{"compound": "Sc2SeS2", "space_group": "C2/c", "method": "DFT-HSE06", "calculated band-gap energy [eV]": 2.26}
{"compound": "Ta2NbO8", "space_group": "P-1", "method": "DFT-r2SCAN", "theoretical density [g/cm3]": 6.61, "signed distance to the hull of all other phases (positive above) [meV/atom]": 41, "atomisation energy per atom [eV per atom]": 6.94}
{"compound": "monoclinic YNiRuIrPdZn", "space_group": "Cm, No. 8", "method": "DFT-r2SCAN", "V/N [A^3/atom]": 15.4}
{"compound": "Cu4WSe5", "space_group": "I4/mmm", "method": "r2SCAN+rVV10", "V/N [A^3/atom]": 18.8}
{"compound": "tetragonal W₃Pb", "space_group": "P4/nmm, No. 129", "method": "DFT-r2SCAN", "calculated band-gap energy [eV]": 0.00}
{"compound": "orthorhombic Pt₂GaSe₅F", "space_group": "Pnma, No. 62", "method": "r2SCAN+rVV10", "enthalpy of formation [eV per atom]": -0.81}
{"compound": "trigonal Ca₂MnAlSi₂", "space_group": "P3̄m1, No. 164", "method": "DFT-r2SCAN", "incompressibility [GPa]": 53}
{"compound": "triclinic GaAl₂V₃O₁₂", "space_group": "P1̄, No. 2", "method": "DFT-HSE06", "enthalpy of formation [eV per atom]": -2.56}
{"compound": "BaCo2O3", "space_group": "I41/amd", "method": "DFT-r2SCAN", "rigidity modulus [GPa]": 32, "modulus of elasticity [GPa]": 87}
{"compound": "tetragonal CaYFe₄Si₄", "space_group": "P4/mmm, No. 123", "method": "DFT-r2SCAN", "maximum atomic magnetic moment μ_max [Bohr magnetons]": 2.47, "magnetization [T]": 0.69, "modulus of the electron spin polarization P(E_F) [%]": 33, "energy of the lowest non-ferromagnetic order relative to the ferromagnetic state [meV per magnetic atom]": 13}
{"compound": "MnZrSe3", "space_group": "P21/m", "method": "r2SCAN+rVV10", "maximum atomic magnetic moment μ_max [Bohr magnetons]": 4.29, "magnetization [T]": 0.00, "energy of the lowest non-ferromagnetic order relative to the ferromagnetic state [meV per magnetic atom]": -158}
{"compound": "trigonal ScZrN", "space_group": "P3m1, No. 156", "system": "NM calculation", "method": "DFT-r2SCAN", "enthalpy of formation [eV per atom]": -1.28}